Relaxed structures from a DFT study of these cases:
- a Ga vacancy with added H near the interface of Al2O3 on As-terminated In0.5Ga0.5As(001)
- a Ga vacancy near the interface of Al2O3 on As-terminated In0.5Ga0.5As(001)

They can include metastable forms and reference structures, such as a clean host or a free molecule. Learned potentials proposed many of the starting structures, and made any amorphous part.

A periodic cell (Al58As56Ga23H5In24O81, charge -2), relaxed in r2SCAN:
247
Lattice="11.849 0 0 0 11.7451 0 -0.5169 -0.4714 31.2563" pbc="T T T"
As 0.955 0.755 0.224
As 7.944 2.08 0.216
As 4.146 4.706 0.187
As 8.133 7.744 0.25
As 10.671 4.841 0.393
H 5.256 5.73 0.37
As 0.69 6.516 0.485
As 3.49 9.368 0.629
As 9.62 9.705 0.629
In -0.024 2.768 1.577
In 5.806 8.722 1.572
Ga 2.671 11.481 1.612
Ga 8.543 0.013 1.742
In 5.742 2.948 1.694
Ga 2.645 5.722 1.895
Ga 9.025 5.943 1.857
In 11.709 8.619 1.894
As 4.132 1.311 3.021
As 10.105 1.389 3.108
As 7.412 4.424 3.116
As 4.206 7.186 3.185
As 7.279 10.182 3.206
As 1.447 4.132 3.299
As 1.417 10.142 3.309
As 10.158 7.285 3.516
Ga 8.719 2.834 4.595
Ga 2.881 2.748 4.691
In 5.738 5.72 4.715
Ga 2.833 8.644 4.689
In 11.612 11.629 4.69
In 5.689 11.672 4.661
In 11.749 5.652 4.802
Ga 8.677 8.756 4.781
As 1.448 1.322 6.12
As 7.355 1.37 6.094
As 4.162 10.146 6.144
As 4.202 4.208 6.194
As 10.058 4.225 6.17
As 1.48 7.198 6.185
As 7.313 7.234 6.17
As 10.063 10.184 6.216
Ga 8.699 -0.084 7.638
In 11.715 2.787 7.645
Ga 2.82 5.721 7.645
Ga 8.699 5.75 7.622
Ga 2.802 11.616 7.607
In 5.807 2.773 7.696
In 5.746 8.696 7.683
In 11.686 8.661 7.658
As 4.186 1.276 9.104
As 10.094 1.331 9.099
As 1.475 4.248 9.103
As 7.376 4.301 9.124
As 4.182 7.167 9.107
As 10.059 7.19 9.107
As 1.427 10.197 9.069
As 7.366 10.179 9.112
Ga 2.829 8.729 10.478
In -0.157 -0.11 10.619
Ga 2.925 2.823 10.602
Ga 8.762 2.823 10.574
In 11.639 5.653 10.556
Ga 8.692 8.686 10.613
In 5.789 -0.141 10.657
In 5.687 5.635 10.672
As 1.248 7.408 11.827
As 1.428 1.419 12.021
As 7.277 7.222 12.043
As 4.209 10.047 12.038
As 7.375 1.426 12.062
As 10.127 4.191 12.121
As 10.079 10.173 12.071
As 3.997 4.355 12.16
H 2.171 6.565 12.669
Ga 2.803 -0.146 13.338
Ga 8.659 5.719 13.425
Ga 8.757 -0.015 13.52
In 5.701 2.896 13.498
In -0.21 8.697 13.603
In -0.026 2.858 13.739
In 5.643 8.511 13.734
As 4.127 1.263 14.842
As 3.768 6.952 14.855
As 10.001 7.089 14.926
As 1.472 10.242 14.879
As 7.412 10.214 14.874
As 10.162 1.346 15.144
As 7.282 4.416 15.051
As 1.564 4.3 15.235
In 5.645 -0.23 16.341
Ga 2.907 8.762 16.288
Ga 8.786 8.752 16.336
Ga 8.694 2.933 16.426
Ga 2.679 2.472 16.498
In -0.249 5.69 16.512
In 5.412 5.745 16.512
In -0.088 11.493 16.654
As 0.753 7.947 17.524
As 6.571 7.954 17.526
H 8.444 0.324 17.712
As 7.333 1.356 17.726
As 4.55 3.447 17.822
As 2.137 0.485 17.862
As 10.636 9.434 17.947
As 4.708 9.626 17.924
As 9.951 4.515 18.258
H 1.067 7.668 18.985
Al 2.968 3.974 19.425
O 9.588 -0.25 19.755
Al -0.202 3.75 19.847
O 1.371 4.681 19.755
O 6.867 5.889 19.845
Al 6.909 7.833 19.908
O -0.018 1.961 19.97
Al 8.623 5.698 19.968
Al 1.564 1.056 20.107
Al 7.465 1.737 20.136
O 6.935 9.591 20.223
O 4.486 0.404 20.337
O 8.762 7.472 20.415
Al 10.39 1.046 20.492
O 9.122 2.322 20.528
Al 8.302 10.667 20.518
Al 5.564 10.811 20.512
Al 4.511 2.051 20.636
O 3.791 5.18 20.562
O 2.696 2.534 20.703
O 6.146 2.825 20.689
O 7.088 0.169 20.893
Al 5.456 5.742 20.875
Al 2.103 5.857 21.033
O 5.434 7.505 21.093
O 1.121 -0.087 21.338
O 2.607 7.534 21.409
O 11.137 3.853 21.594
O 8.738 4.955 21.609
O 0.359 6.399 21.607
Al 9.831 8.252 21.652
O -0.32 8.903 21.852
O 9.116 9.878 21.888
Al 9.325 3.318 22.011
Al 4.128 8.327 21.988
O 4.7 10.044 21.973
O 10.482 0.738 22.283
Al 6.184 3.327 22.441
O 6.233 5.135 22.415
Al 1.06 7.858 22.394
Al 0.636 10.406 22.383
O 4.43 2.686 22.456
O 1.974 4.773 22.493
Al 2.701 3.182 22.625
Al 0.176 4.985 22.62
O 7.798 2.558 22.665
Al 7.921 5.905 22.905
O 9.284 7.168 22.99
O 1.912 9.402 23.045
Al 9.733 10.879 23.2
Al 11.416 1.854 23.312
O 1.239 2.436 23.28
Al 4.784 10.991 23.526
O 5.882 0.749 23.747
O 10.098 2.995 23.676
O 4.091 7.728 23.704
O 11.394 10.729 23.83
O 8.459 0.021 24.009
Al 7.462 1.481 24.012
O 3.521 0.527 24.085
O 1.228 7.295 24.093
O 7.085 7.061 24.227
O 6.108 3.154 24.308
O 11.434 5.172 24.309
O 6.119 10.002 24.334
Al 4.622 1.959 24.393
O 8.312 4.865 24.378
O 9.048 9.432 24.541
O 3.22 3.299 24.588
Al 8.806 7.713 24.622
Al 2.577 8.569 24.551
Al 5.386 7.191 24.762
O 3.757 9.981 24.826
Al 9.951 4.295 24.886
Al 7.698 10.436 24.931
O -0.02 1.411 24.994
Al 6.671 4.639 25.078
Al 1.542 2.41 25.165
O 5.108 5.487 25.251
Al 0.823 6.059 25.312
Al -0.128 -0.27 25.39
Al 3.015 -0.283 25.641
O 7.896 1.669 25.802
Al 3.599 4.611 25.775
O 2.487 5.907 25.93
O 1.354 10.749 25.932
O 9.567 6.961 25.961
Al 5.301 9.857 25.955
O 4.931 1.975 26.239
O 0.988 3.707 26.205
O 2.451 1.313 26.259
O 5.317 8.098 26.295
O 2.241 8.445 26.315
O 9.86 3.46 26.44
O 10.325 0.05 26.477
Al 9.523 1.671 26.589
O 7.09 10.259 26.571
Al 6.545 2.34 26.738
O 6.817 4.103 26.731
O 0.305 6.702 26.893
O 4.405 11.118 26.856
Al 10.599 7.542 27.229
O 11.149 9.245 27.257
Al 1.144 9.56 27.333
O 3.506 3.858 27.43
Al 3.5 2.038 27.507
Al 2.151 6.984 27.461
Al 1.11 3.664 27.947
Al 5.208 7.624 28.027
Al 10.622 10.82 27.977
O 3.839 6.531 28.239
Al 7.68 10.023 28.232
Al 9.694 3.711 28.29
Al 6.759 4.852 28.325
O 9.376 1.936 28.362
O 6.891 2.026 28.404
O 6.592 6.588 28.405
O 8.397 8.472 28.361
O 0.46 11.128 28.372
O 1.845 2.134 28.592
Al 4.745 11.223 28.62
O 11.358 4.107 28.659
O 8.465 4.916 28.746
O 1.688 5.294 28.684
O 1.775 8.446 28.654
O 9.04 11.118 28.695
O 10.346 6.76 28.824
O 4.703 9.162 28.764
O 4.448 1.343 28.88
Al 3.62 4.891 28.957
O 6.539 11.177 28.989
Al 8.442 6.866 29.085
Al 7.993 0.812 29.188
O 5.426 4.103 29.191
O 2.972 11.039 29.163
Al 1.552 0.465 29.335
Al -0.082 5.73 29.341
Al 3.063 9.278 29.576
Al 5.666 2.36 29.684
H 9.538 9.429 30.457

A periodic cell (Al58As56Ga23H5In24O81, charge +1, net moment 1 μB), relaxed in r2SCAN:
247
Lattice="11.849 0 0 0 11.7451 0 -0.5169 -0.4714 31.2563" pbc="T T T"
As 0.946 0.734 0.246
As 7.955 2.077 0.235
As 4.155 4.733 0.211
As 8.151 7.755 0.267
As 10.688 4.878 0.416
H 5.261 5.764 0.38
As 0.711 6.54 0.491
As 9.635 9.721 0.636
As 3.52 9.409 0.666
In 5.86 8.76 1.543
In -0.007 2.785 1.564
Ga 2.679 11.519 1.65
Ga 8.555 0.031 1.74
In 5.754 2.978 1.671
Ga 2.651 5.741 1.904
Ga 9.045 5.972 1.88
In 11.733 8.648 1.881
As 4.147 1.351 3.023
As 10.115 1.424 3.107
As 7.422 4.451 3.108
As 4.215 7.242 3.164
As 7.297 10.207 3.22
As 1.453 4.143 3.303
As 1.424 10.169 3.324
As 10.183 7.327 3.521
In 5.697 -0.042 4.641
Ga 8.729 2.873 4.582
Ga 2.891 2.765 4.689
In 5.779 5.775 4.693
Ga 2.846 8.675 4.687
In 11.621 11.673 4.68
In 11.767 5.684 4.78
Ga 8.704 8.795 4.777
As 1.463 1.339 6.14
As 7.369 1.395 6.075
As 4.172 10.191 6.14
As 4.22 4.262 6.154
As 10.073 4.265 6.159
As 1.5 7.22 6.175
As 7.357 7.265 6.179
As 10.086 10.224 6.215
Ga 8.713 -0.047 7.617
In 5.818 2.819 7.639
In 11.717 2.826 7.619
Ga 2.853 5.752 7.62
Ga 8.761 5.791 7.635
In 5.767 8.742 7.644
In 11.714 8.695 7.629
Ga 2.804 11.62 7.629
As 4.202 1.342 9.076
As 10.108 1.367 9.075
As 1.463 4.316 9.071
As 7.4 4.316 9.084
As 4.193 7.227 9.067
As 10.144 7.23 9.14
As 1.451 10.163 9.106
As 7.384 10.211 9.082
Ga 2.857 2.869 10.526
Ga 8.786 2.864 10.541
In -0.152 -0.102 10.567
In 5.812 -0.084 10.595
In 5.739 5.734 10.572
Ga 2.816 8.656 10.565
Ga 8.729 8.726 10.566
In -0.042 5.789 10.664
As 1.433 1.437 11.967
As 7.409 1.444 12.014
As 4.128 4.324 12.032
As 10.143 4.272 12.044
As 7.326 7.25 11.993
As 4.227 10.118 11.96
As 10.113 10.177 12.032
As 1.658 7.169 12.16
Ga 2.811 -0.125 13.28
Ga 8.669 5.73 13.396
Ga 8.767 -0.019 13.51
In 5.766 2.887 13.534
In -0.129 8.634 13.477
In -0.166 2.779 13.581
In 5.701 8.623 13.581
As 3.814 7.086 14.686
As 4.144 1.258 14.782
H 2.17 4.898 14.756
As 10.006 7.139 14.849
As 1.419 10.287 14.771
As 7.405 10.24 14.857
As 7.307 4.435 15.025
As 10.117 1.347 15.148
As 1.198 3.988 15.481
Ga 2.858 8.854 16.148
In 5.632 -0.225 16.34
Ga 8.757 8.747 16.283
In 5.384 5.73 16.425
Ga 2.794 2.341 16.538
Ga 8.657 2.932 16.469
In 11.451 5.811 16.59
In -0.12 11.485 16.618
As 6.52 7.934 17.446
As 0.763 7.997 17.47
H 8.402 0.33 17.729
As 4.537 3.545 17.729
As 2.125 0.388 17.837
As 7.286 1.359 17.767
As 4.612 9.579 17.791
As 10.608 9.435 17.911
As 9.926 4.489 18.273
H 1.115 7.749 18.924
Al 2.992 3.951 19.432
O 9.6 -0.252 19.722
O 1.383 4.658 19.744
O 6.839 5.894 19.807
O -0.016 1.952 19.935
Al -0.187 3.74 19.859
Al 6.876 7.835 19.866
Al 8.591 5.703 19.973
Al 1.557 1.037 20.077
O 6.914 9.617 20.132
Al 7.441 1.737 20.203
O 4.525 0.338 20.305
O 8.737 7.481 20.384
Al 10.388 1.044 20.488
O 9.114 2.324 20.516
Al 8.324 10.653 20.486
O 2.736 2.473 20.576
O 3.793 5.161 20.555
Al 5.634 10.824 20.65
O 6.063 2.778 20.71
Al 4.466 1.944 20.775
Al 5.443 5.751 20.868
O 7.132 0.152 20.962
Al 2.103 5.839 21.033
O 5.422 7.521 21.064
O 1.123 -0.108 21.306
O 2.609 7.515 21.405
O 11.128 3.852 21.587
O 8.712 4.951 21.598
O 0.359 6.386 21.594
Al 9.824 8.233 21.644
O -0.326 8.89 21.839
O 9.105 9.858 21.861
Al 9.314 3.316 22.01
Al 4.118 8.315 22.007
O 4.728 10.03 22.02
O 10.481 0.735 22.269
O 6.211 5.13 22.395
Al 1.058 7.848 22.388
Al 0.636 10.397 22.372
O 4.37 2.654 22.497
Al 6.149 3.328 22.457
O 1.963 4.766 22.5
O 7.769 2.549 22.635
Al 0.159 4.986 22.625
Al 2.696 3.223 22.807
Al 7.9 5.895 22.914
O 9.271 7.152 22.976
O 1.918 9.391 23.034
Al 9.716 10.84 23.201
Al 11.393 1.836 23.334
O 1.224 2.419 23.323
Al 4.778 10.968 23.584
O 5.873 0.742 23.732
O 10.079 2.991 23.671
O 4.087 7.709 23.712
O 11.389 10.719 23.814
O 8.458 0.011 24.003
Al 7.46 1.468 24.001
O 3.52 0.504 24.125
O 1.214 7.29 24.09
O 7.076 7.058 24.217
O 6.087 3.148 24.306
O 11.427 5.16 24.315
Al 4.623 1.927 24.439
O 8.291 4.848 24.378
O 6.121 10.005 24.374
O 9.044 9.427 24.518
O 3.21 3.293 24.632
Al 8.8 7.705 24.614
Al 2.566 8.556 24.562
Al 5.382 7.179 24.778
Al 9.936 4.289 24.893
O 3.753 9.955 24.853
O -0.065 1.384 25.018
Al 7.707 10.437 24.96
Al 6.663 4.616 25.107
Al 1.493 2.369 25.227
O 5.104 5.475 25.271
Al 0.801 6.071 25.32
Al -0.154 -0.31 25.395
Al 3.003 -0.314 25.676
O 7.888 1.654 25.795
Al 3.596 4.609 25.818
O 2.46 5.884 25.939
O 1.337 10.724 25.939
O 9.562 6.951 25.951
Al 5.31 9.837 25.994
O 2.441 1.286 26.29
O 4.931 1.95 26.262
O 0.958 3.667 26.251
O 5.323 8.078 26.315
O 2.225 8.421 26.325
O 9.846 3.444 26.44
O 10.298 0.009 26.482
Al 9.522 1.648 26.584
O 7.102 10.246 26.599
Al 6.548 2.31 26.758
O 6.809 4.075 26.753
O 0.288 6.687 26.91
O 4.4 11.093 26.886
Al 10.577 7.529 27.24
O 11.139 9.227 27.268
Al 1.129 9.534 27.347
Al 3.492 2.017 27.538
O 3.506 3.837 27.453
Al 2.137 6.961 27.475
Al 1.089 3.635 27.987
Al 5.204 7.597 28.046
Al 10.615 10.8 27.991
O 3.829 6.506 28.244
Al 9.683 3.69 28.285
Al 6.75 4.825 28.35
Al 7.682 10 28.261
O 9.373 1.912 28.359
O 6.892 1.997 28.422
O 6.585 6.561 28.437
O 8.398 8.445 28.368
O 0.454 11.107 28.388
O 1.845 2.112 28.626
O 11.339 4.084 28.691
O 1.676 5.268 28.706
O 1.767 8.421 28.671
O 9.043 11.094 28.729
Al 4.743 11.198 28.65
O 8.458 4.888 28.767
O 10.332 6.738 28.835
O 4.699 9.132 28.789
O 4.443 1.317 28.905
Al 3.61 4.872 28.974
O 6.538 11.153 29.02
Al 8.436 6.84 29.091
Al 8 0.79 29.198
O 5.417 4.073 29.216
O 2.968 11.013 29.193
Al -0.095 5.715 29.347
Al 1.548 0.438 29.351
Al 3.056 9.249 29.585
Al 5.665 2.332 29.693
H 9.534 9.444 30.46

A periodic cell (Al58As56Ga23H5In24O81, charge +1, net moment 1 μB), relaxed in r2SCAN:
247
Lattice="11.849 0 0 0 11.7451 0 -0.5169 -0.4714 31.2563" pbc="T T T"
As 0.933 0.759 0.24
As 7.937 2.074 0.221
As 4.134 4.708 0.193
As 8.155 7.732 0.264
As 10.661 4.873 0.391
H 5.224 5.756 0.364
As 0.677 6.542 0.439
As 9.606 9.722 0.622
As 4.005 9.956 0.645
In 11.81 2.806 1.563
Ga 8.542 0.04 1.732
In 5.756 2.998 1.669
In 5.983 8.651 1.693
Ga 2.633 11.691 1.743
Ga 2.596 5.718 1.847
Ga 9.048 5.967 1.884
In 11.691 8.635 1.859
As 4.162 1.422 3.084
As 10.095 1.434 3.093
As 7.413 4.466 3.104
As 4.13 7.255 3.108
As 1.425 4.168 3.299
As 1.425 10.152 3.266
As 7.331 10.241 3.27
As 10.172 7.335 3.527
In 11.62 -0.067 4.642
Ga 8.716 2.881 4.586
In 5.741 5.807 4.648
In 5.691 -0.03 4.678
Ga 2.877 2.833 4.711
Ga 2.83 8.706 4.69
In 11.75 5.7 4.799
Ga 8.719 8.818 4.808
As 1.441 1.37 6.097
As 7.357 1.425 6.093
As 7.306 7.296 6.142
As 4.155 10.2 6.146
As 4.209 4.314 6.164
As 10.049 4.277 6.16
As 1.486 7.247 6.177
As 10.1 10.253 6.22
Ga 2.777 -0.075 7.588
Ga 8.706 -0.025 7.625
In 11.696 2.823 7.615
Ga 2.83 5.782 7.63
Ga 8.691 5.81 7.587
In 11.701 8.717 7.646
In 5.8 2.851 7.654
In 5.755 8.758 7.663
As 4.179 1.345 9.067
As 10.083 1.39 9.097
As 1.446 4.314 9.067
As 7.375 4.354 9.097
As 4.167 7.25 9.089
As 10.048 7.255 9.073
As 7.368 10.24 9.097
As 1.425 10.253 9.067
Ga 2.808 2.824 10.522
In 11.608 5.715 10.521
Ga 2.82 8.794 10.476
In 5.768 -0.086 10.618
In 11.672 -0.068 10.597
Ga 8.752 2.885 10.558
In 5.756 5.806 10.594
Ga 8.705 8.75 10.588
As 1.259 7.428 11.804
As 1.407 1.45 12.016
As 7.369 1.457 12.025
As 4.256 4.184 11.974
As 4.216 10.099 12.023
As 10.117 4.246 12.091
As 7.311 7.299 12.052
As 10.093 10.209 12.068
H 2.182 6.57 12.635
Ga 2.805 -0.106 13.308
Ga 8.673 5.759 13.411
Ga 8.745 0.013 13.497
In 5.815 2.861 13.644
In -0.193 8.712 13.597
In -0.05 2.913 13.697
In 5.652 8.573 13.717
As 3.785 6.982 14.795
As 4.134 1.252 14.854
As 10.003 7.128 14.923
As 1.505 10.268 14.866
As 7.411 10.257 14.873
As 10.127 1.41 15.092
As 1.546 4.426 15.108
As 7.327 4.487 15.082
Ga 2.787 2.709 16.347
Ga 2.921 8.762 16.271
Ga 8.779 8.782 16.328
In 5.675 -0.212 16.384
Ga 8.712 2.98 16.477
In -0.256 5.729 16.516
In 5.398 5.798 16.487
In -0.221 11.455 16.508
As 0.77 7.97 17.515
As 6.581 7.966 17.526
H 8.459 0.359 17.72
As 1.801 0.903 17.726
As 7.343 1.387 17.743
As 4.587 3.543 17.765
As 10.649 9.457 17.942
As 4.722 9.599 17.914
As 9.991 4.498 18.26
H 1.088 7.72 18.977
Al 3.005 3.948 19.433
O 9.56 -0.276 19.757
O 1.394 4.633 19.762
O 6.867 5.87 19.835
Al -0.175 3.708 19.868
Al 6.906 7.808 19.923
O 0.001 1.911 19.995
Al 8.624 5.678 19.973
Al 1.599 1.03 20.151
Al 7.45 1.719 20.167
O 6.918 9.566 20.227
O 4.422 0.328 20.293
O 8.768 7.452 20.401
Al 10.382 1.008 20.499
O 9.122 2.296 20.523
Al 8.281 10.644 20.539
Al 5.544 10.768 20.535
O 3.802 5.134 20.585
O 2.732 2.48 20.666
O 6.083 2.768 20.702
Al 4.491 1.937 20.761
O 7.049 0.144 20.894
Al 5.46 5.715 20.881
Al 2.107 5.815 21.052
O 5.432 7.477 21.098
O 1.176 -0.178 21.3
O 2.607 7.49 21.427
O 11.134 3.823 21.596
O 8.731 4.925 21.604
O 0.36 6.362 21.612
Al 9.831 8.219 21.658
O -0.32 8.865 21.865
O 9.111 9.843 21.887
Al 9.321 3.289 22.011
Al 4.122 8.284 22.014
O 4.69 10.008 21.99
O 10.506 0.691 22.276
O 6.229 5.096 22.412
Al 1.058 7.812 22.422
Al 0.649 10.361 22.39
O 4.406 2.618 22.502
Al 6.17 3.297 22.457
O 1.962 4.732 22.512
O 7.781 2.516 22.64
Al 0.161 4.958 22.631
Al 2.701 3.168 22.724
Al 7.916 5.87 22.913
O 9.278 7.132 22.987
O 1.909 9.35 23.074
Al 9.737 10.816 23.22
Al 11.402 1.81 23.333
O 1.237 2.372 23.299
Al 4.778 10.936 23.555
O 5.881 0.703 23.749
O 10.081 2.953 23.672
O 4.087 7.684 23.726
O 11.409 10.704 23.835
O 8.462 -0.015 23.999
Al 7.464 1.441 24.004
O 3.521 0.475 24.109
O 1.219 7.24 24.125
O 7.085 7.028 24.228
O 6.106 3.113 24.314
O 11.424 5.125 24.319
Al 4.625 1.902 24.419
O 8.303 4.821 24.377
O 6.116 9.957 24.351
O 9.051 9.405 24.538
O 3.213 3.267 24.607
Al 8.803 7.683 24.619
Al 2.569 8.515 24.586
Al 5.391 7.156 24.777
Al 9.939 4.252 24.887
O 3.751 9.929 24.856
Al 7.697 10.409 24.939
O -0.049 1.384 25.026
Al 6.671 4.596 25.093
Al 1.52 2.369 25.194
O 5.112 5.45 25.263
Al 0.819 5.986 25.343
Al -0.132 -0.309 25.406
Al 3.007 -0.331 25.665
O 7.898 1.627 25.797
Al 3.606 4.58 25.793
O 2.493 5.875 25.953
O 9.563 6.928 25.957
Al 5.303 9.818 25.975
O 1.345 10.712 25.967
O 0.983 3.693 26.212
O 2.443 1.276 26.27
O 4.929 1.927 26.253
O 5.324 8.059 26.315
O 9.856 3.419 26.439
O 2.227 8.405 26.362
O 10.312 -0.005 26.484
Al 9.527 1.626 26.585
O 7.088 10.239 26.581
Al 6.549 2.292 26.736
O 6.814 4.055 26.742
O 0.298 6.638 26.936
O 4.4 11.075 26.88
Al 10.592 7.505 27.223
O 11.146 9.2 27.276
O 3.51 3.816 27.439
Al 1.131 9.521 27.368
Al 3.497 1.998 27.516
Al 2.155 6.932 27.484
Al 1.101 3.628 27.958
Al 5.214 7.577 28.04
Al 10.605 10.774 27.986
Al 7.664 9.996 28.245
Al 9.688 3.673 28.279
Al 6.755 4.796 28.338
O 3.84 6.492 28.265
O 9.374 1.897 28.362
O 6.886 1.982 28.406
O 6.591 6.533 28.424
O 8.361 8.441 28.375
O 0.436 11.084 28.409
O 1.834 2.098 28.598
Al 4.74 11.195 28.637
O 11.348 4.078 28.661
O 1.693 5.251 28.692
O 1.763 8.392 28.715
O 9.031 11.081 28.714
O 8.46 4.869 28.757
O 10.315 6.732 28.817
O 4.693 9.105 28.791
O 4.431 1.302 28.899
Al 3.623 4.846 28.961
O 6.527 11.145 29.012
Al 8.425 6.824 29.06
Al 7.997 0.783 29.187
O 5.418 4.055 29.209
O 2.949 10.995 29.162
Al 1.535 0.436 29.337
Al -0.088 5.72 29.286
Al 3.06 9.241 29.564
Al 5.664 2.312 29.68
H 9.498 9.431 30.443

A periodic cell (Al58As56Ga23H5In24O81, charge +2), relaxed in r2SCAN:
247
Lattice="11.849 0 0 0 11.7451 0 -0.5169 -0.4714 31.2563" pbc="T T T"
As 7.965 2.076 0.238
As 4.168 4.752 0.228
As 0.953 0.729 0.267
As 8.17 7.766 0.278
As 10.717 4.914 0.435
H 5.274 5.785 0.379
As 0.741 6.568 0.504
As 9.656 9.732 0.644
As 3.53 9.418 0.683
In 5.886 8.781 1.543
In 0.02 2.804 1.564
Ga 8.577 0.046 1.747
In 5.776 2.998 1.673
Ga 2.701 11.535 1.671
Ga 2.674 5.761 1.921
Ga 9.069 5.998 1.9
In 11.761 8.677 1.892
As 4.171 1.374 3.036
As 10.143 1.443 3.115
As 7.45 4.469 3.114
As 4.247 7.263 3.173
As 7.323 10.22 3.232
As 1.474 4.158 3.317
As 1.453 10.192 3.348
As 10.212 7.354 3.536
In 5.724 -0.023 4.644
Ga 8.759 2.9 4.592
In 11.652 -0.04 4.698
Ga 2.92 2.788 4.703
In 5.826 5.804 4.708
Ga 2.879 8.691 4.699
In -0.054 5.707 4.787
Ga 8.739 8.823 4.793
As 7.404 1.413 6.074
As 4.207 10.208 6.149
As 1.502 1.359 6.173
As 4.252 4.297 6.159
As 10.111 4.285 6.175
As 1.528 7.242 6.184
As 7.418 7.279 6.207
As 10.131 10.241 6.234
Ga 8.751 -0.022 7.615
In 5.852 2.847 7.629
In -0.097 2.86 7.643
Ga 2.893 5.794 7.625
In 5.806 8.763 7.645
Ga 8.826 5.81 7.675
In -0.092 8.709 7.654
Ga 2.843 11.625 7.655
As 4.244 1.368 9.068
As 10.154 1.375 9.081
As 1.532 4.345 9.093
As 7.448 4.322 9.085
As 4.25 7.239 9.081
As 1.505 10.147 9.149
As 7.439 10.219 9.073
As 10.242 7.231 9.213
Ga 2.92 2.888 10.538
Ga 8.831 2.877 10.534
In -0.116 -0.097 10.572
In 5.89 -0.03 10.556
In 5.767 5.71 10.58
Ga 2.938 8.697 10.606
Ga 8.767 8.733 10.566
In 0.043 5.741 10.756
As 4.29 10.217 11.941
As 1.448 1.475 11.951
As 7.462 1.466 12.014
As 7.343 7.26 11.975
As 10.146 10.174 12.03
As 10.164 4.276 12.08
As 4.132 4.356 12.052
As 1.906 7.195 12.356
Ga 2.82 -0.075 13.257
Ga 8.672 5.753 13.394
Ga 8.785 -0.024 13.502
In 5.776 2.892 13.496
In -0.109 8.64 13.472
In 5.71 8.671 13.517
In -0.161 2.763 13.601
As 3.679 7.164 14.495
As 1.386 10.361 14.728
As 4.161 1.273 14.765
H 2.167 4.864 14.78
As 10.03 7.135 14.838
As 7.404 10.245 14.845
As 7.305 4.438 14.995
As 10.09 1.358 15.155
As 1.181 3.968 15.503
Ga 2.792 8.901 16.057
Ga 8.748 8.734 16.247
In 5.619 -0.228 16.326
In 5.352 5.703 16.357
Ga 2.777 2.308 16.515
Ga 8.626 2.941 16.488
In -0.175 -0.25 16.62
In 11.439 5.799 16.604
As 6.458 7.918 17.375
As 0.746 8.007 17.43
H 8.375 0.34 17.732
As 4.501 3.574 17.665
As 4.535 9.558 17.706
As 2.105 0.343 17.795
As 7.251 1.36 17.779
As 10.582 9.423 17.888
As 9.907 4.481 18.273
H 1.143 7.808 18.879
Al 2.979 3.943 19.408
O 9.593 -0.26 19.704
O 1.368 4.646 19.736
O 6.811 5.891 19.777
Al 6.84 7.826 19.828
O -0.033 1.94 19.908
Al -0.199 3.728 19.857
Al 1.537 1.016 20.033
Al 8.562 5.699 19.963
O 6.889 9.616 20.078
Al 7.414 1.728 20.228
O 4.527 0.303 20.298
O 2.74 2.426 20.448
O 8.707 7.478 20.361
Al 10.372 1.038 20.479
O 9.093 2.315 20.51
O 3.775 5.147 20.537
Al 8.318 10.637 20.459
O 6.01 2.749 20.711
Al 5.644 10.815 20.687
Al 4.422 1.9 20.797
Al 5.42 5.746 20.85
O 7.137 0.132 20.978
Al 2.088 5.823 21.026
O 5.398 7.52 21.038
O 1.112 -0.12 21.276
O 2.594 7.499 21.4
O 11.112 3.838 21.584
O 8.687 4.945 21.586
O 0.342 6.374 21.585
Al 9.805 8.22 21.629
O -0.342 8.879 21.823
O 9.084 9.845 21.841
Al 9.292 3.311 22.003
Al 4.1 8.303 22.006
O 4.728 10.014 22.033
O 10.471 0.733 22.259
O 6.183 5.122 22.375
Al 1.042 7.839 22.379
Al 0.624 10.389 22.352
O 4.308 2.648 22.493
Al 6.107 3.321 22.452
O 1.944 4.761 22.502
O 7.736 2.545 22.617
Al 0.136 4.981 22.622
Al 2.679 3.253 22.909
Al 7.873 5.887 22.907
O 9.252 7.139 22.961
O 1.908 9.383 23.02
Al 9.698 10.822 23.188
Al 11.371 1.831 23.337
O 1.206 2.418 23.358
Al 4.761 10.957 23.597
O 5.852 0.742 23.712
O 10.052 2.987 23.665
O 4.072 7.698 23.711
O 11.374 10.709 23.795
O 8.445 0.002 23.992
Al 7.446 1.456 23.984
O 3.507 0.493 24.142
O 1.196 7.288 24.084
O 7.058 7.056 24.203
O 6.052 3.147 24.296
O 11.411 5.151 24.316
O 8.265 4.84 24.371
O 6.11 10.012 24.387
Al 4.61 1.911 24.458
O 9.031 9.418 24.502
Al 8.786 7.696 24.603
Al 2.548 8.55 24.56
O 3.204 3.29 24.674
Al 5.369 7.173 24.779
Al 9.914 4.286 24.89
O 3.738 9.941 24.858
O -0.106 1.366 25.026
Al 7.703 10.432 24.967
Al 6.643 4.601 25.111
Al 1.451 2.341 25.265
O 5.092 5.472 25.282
Al 0.777 6.078 25.319
Al -0.181 -0.338 25.387
Al 2.987 -0.331 25.688
O 7.873 1.646 25.781
Al 3.588 4.611 25.848
O 2.432 5.867 25.944
O 9.549 6.944 25.943
O 1.314 10.71 25.937
Al 5.303 9.828 26.004
O 2.425 1.267 26.307
O 4.923 1.932 26.273
O 0.927 3.638 26.28
O 5.315 8.068 26.319
O 2.208 8.407 26.325
O 9.827 3.437 26.433
O 10.271 -0.019 26.477
Al 9.515 1.633 26.568
O 7.1 10.235 26.606
Al 6.542 2.293 26.762
O 6.794 4.06 26.756
O 0.268 6.68 26.913
O 4.387 11.078 26.895
Al 10.555 7.519 27.244
O 11.125 9.214 27.272
Al 1.113 9.52 27.349
O 3.496 3.824 27.47
Al 2.117 6.949 27.479
Al 3.48 2.004 27.551
Al 1.07 3.619 28.012
Al 5.192 7.583 28.049
Al 10.603 10.788 27.992
O 3.815 6.49 28.241
O 9.365 1.895 28.344
Al 9.669 3.675 28.273
Al 7.676 9.985 28.269
O 6.887 1.982 28.426
Al 6.739 4.811 28.355
O 6.574 6.548 28.449
O 8.394 8.429 28.369
O 0.44 11.098 28.395
O 1.837 2.099 28.645
O 11.318 4.067 28.709
O 1.659 5.253 28.722
O 1.758 8.411 28.676
O 9.036 11.078 28.742
Al 4.735 11.185 28.659
O 8.447 4.87 28.773
O 10.319 6.723 28.841
O 4.689 9.116 28.797
O 4.437 1.304 28.916
Al 3.596 4.863 28.986
O 6.531 11.139 29.028
Al 8.427 6.826 29.096
Al 7.997 0.776 29.197
O 5.41 4.057 29.225
O 2.958 11 29.202
Al 1.538 0.423 29.357
Al -0.116 5.699 29.366
Al 3.047 9.237 29.59
Al 5.662 2.318 29.695
H 9.554 9.452 30.467
